HSE run on Na2CrPuSe4 (P2/m) finished: computed band gap = 0.3 eV